Computed values

Sr-Al-Sn compound SrAlSn₃ [I4mm] by PET-OMAD-S (machine-learned potential) (remark: doubtful: this method may have relaxed the cell to another structure than the given one) → bulk modulus B_0 45 GPa
L12 TiCo₃, -3.6% biaxial (111) strain at constant perpendicular cell length by DFT (PBEsol) (remark: doubtful: the cells may be in different spin or electronic states, so their differences needn't come from the stated change; without LO-TO splitting) → highest Γ-point phonon frequency 334 1/cm
CdZn₂In₂O₆ (cadmium zinc indium oxide) [R3m], -1.5% (112̄0) biaxial strain by HSE06 hybrid DFT → calculated energy gap 2.10 eV
PbBi2SnO6 [R3] by HSE06 hybrid DFT → calculated smallest direct gap 3.545 eV
HfTa₂Pt₂S₁₀ (hafnium tantalum platinum sulfide) [C2/m], -0.75% (100) biaxial strain by r²SCAN+D3(BJ) → lowest Γ-point phonon frequency excluding acoustic modes (imaginary reported as negative) 47.53 1/cm
GdCo3Pt2 [P6/mmm] by MACE-MPA-0 (machine-learned potential) → ω_max(Γ) of the simulation cell 239.5 1/cm
NbRuSi₂ (niobium ruthenium silicide) [P4/nmm] by DFT (PBEsol) → elastic stiffness coefficient c33 291.4 GPa, elastic stiffness coefficient c44 103.8 GPa, ν_H 0.277, v_L (polycrystal) 6.458 km s⁻¹, shear sound speed (polycrystalline) 3.584 km s⁻¹, θ_D^el 485.8 K
Ca₂Cd₃Se₄Te [Cm] by r2SCAN meta-GGA → calculated smallest direct gap 1.548 eV
Sc-Ir-Ga compound ScIrGa₂ [Cmcm], under 1.5 GPa by r2SCAN meta-GGA → lowest Γ-point phonon frequency excluding acoustic modes (imaginary reported as negative) 67.55 1/cm
TlGaCl₅F [P1] by DFT (PBEsol) → calculated energy gap 1.08 eV
CaGe (calcium germanide) [Cmcm], -3% (001) biaxial strain by r2SCAN meta-GGA → density of states N(E) averaged over approximately E_F ± 0.2 eV 0.335 states/eV per atom, Fermi velocity averaged over the Fermi surface 4.105 10⁵ m/s, ΔE vs. the undeformed cell 16.90 meV/atom, average in-plane stress (tensile positive) -3.885 GPa
GaSnSe₃ (gallium tin selenide) [P3̄1m] by PBEsol+D3(BJ) → density of states N(E) averaged over approximately E_F ± 0.2 eV 0.068 states/eV per atom
Ag2HgSnS4 [I-42m] by vdW-DF2 → cell volume per atom 27.9 A^3/atom
CaCoMnGe2 [I-4m2], +1% biaxial strain in the (001) plane by r2SCAN meta-GGA (remark: without LO-TO splitting) → highest Γ-point phonon frequency 250 1/cm
LaZr₂NbO₈ (lanthanum zirconium niobium oxide) [I4̄] by SevenNet-0+D3(BJ) (machine-learned potential) (remark: doubtful: the cell is unstable against strain in DFT) → elastic stiffness coefficient c11 242.6 GPa, elastic stiffness coefficient c12 88.72 GPa, elastic stiffness coefficient c13 95.25 GPa, elastic stiffness coefficient c33 229.8 GPa, elastic stiffness coefficient c44 11.95 GPa
ruthenium [R3̄m] by GFN1-xTB (tight binding) (remark: without LO-TO splitting) → highest Γ-point phonon frequency 206 1/cm